Computed values

Calculations on the 119Sn Mössbauer spectrum of LaSc2Ag2Sn2 (#166) with r2SCAN meta-GGA yield a Sn Mössbauer isomer shift with respect to CaSnO3 or SnO2 of 1.77 mm/s, a Sn quadrupole splitting of 0.68 mm/s, an EFG tensor eigenvalue Vzz for Sn of -8.17 ×10²¹ V/m² and an EFG asymmetry (Sn) of 0.00.
Calculations on La6RhIrIn2 (R-3) with r2SCAN meta-GGA yield a volume-specific absorption cross-section σ_abs/V of a small sphere in H₂O (400–700 nm) of 20 μm²/μm³ and a volume-specific absorption cross-section σ_abs/V of a small sphere in H₂O (700–1350 nm) of 5.4 μm²/μm³.